Simulation summary

We ran DFT (r2SCAN) on UGa₂Al (P4/mmm) and found that its modulus of rigidity is 66.1 GPa and its Young's modulus of elasticity is 160 GPa.
We ran r²SCAN+rVV10 on CsK₂P (P3̄m1) and found that its total magnetic moment per atom is 0.00 μ_B/atom.